With PET-OMat-S (machine-learned potential), we obtain for Al$_{5}$Ag$_{2}$ [C2/m] a shear modulus (Hill average) of 27.27 GPa, a Young's modulus (Hill average) of 73.41 GPa, a Poisson's ratio (Hill average) of 0.346, a longitudinal speed of sound in a polycrystal of 4.827 km/s, a transverse speed of sound in a polycrystal of 2.342 km/s and an elastic Debye temperature of 306.4 K. With rVV10, we obtain for C38H22 [P21/c] (at 2 GPa) (remark: doubtful: the cell isn't fully relaxed) a mean electron mass of 2.61 electron masses.